First-principles data

We ran GFN1-xTB (tight binding) on WMoSe4 [Pmma] (remark: doubtful: it relaxed to a cell whose proportions differ from the given one's by over 8%) and found that its effective mass of electrons is 0.76 m0.

We ran DFT-LDA on AsNb3P2 [Cm, no. 8] ((010)-plane biaxial strain: +2%) (remark: doubtful: the average over energy may be far from the value at the Fermi level itself, and can even change the other way) and found that its N(E) within ~0.4 eV of EF is 0.327 states/eV per atom.